Computed values

crystal, theory, remark, "adsorption energy at the step's foot, from the free atom (negative if bound) [eV]"
"a single Ir adatom at an A step (with a square microfacet), with Mg in every second site of its edge, of Ir(111)", r2SCAN+rVV10, "this method missed its lab check on metal adatoms; the adatom is metastable, as it's lower once it enters or rearranges the surface; the added element's arrangement is assumed", -7.016
a single Ti adatom at an A step (with a square microfacet) of Ni(111), RPBE, the same calculation in r2SCAN+rVV10 missed its lab check on metal adatoms, -5.709
single Al adatom at a close-packed step of Cu(100), RPBE, the same calculation in r2SCAN+rVV10 missed its lab check on metal adatoms, -3.413
isolated Rh adatom at an Ag-alloyed A-type step edge on Rh(111) (Ag in alternate edge sites), GGA-PBEsol, "the same calculation in r2SCAN+rVV10 missed its lab check on metal adatoms; the adatom is metastable, as it's lower once it enters or rearranges the surface; the added element's arrangement is assumed", -6.044
a single Ag adatom at an A step (with a square microfacet) of Co(0001), r2SCAN+rVV10, this method missed its lab check on metal adatoms, -3.226
single Al adatom at a close-packed step of Mo(110), r2SCAN+rVV10, this method missed its lab check on metal adatoms; the slab's magnetism may be an artefact, -5.025
Ru monomer at a triangular-microfacet B step of Ru(0001) with every third edge atom replaced by Mn, RPBE, the same calculation in r2SCAN+rVV10 missed its lab check on metal adatoms; functionals disagree on its spin; the added element's arrangement is assumed, -5.176
a single Cu adatom at a close-packed step of Ta(110), GGA-PBEsol, the same calculation in r2SCAN+rVV10 missed its lab check on metal adatoms, -4.388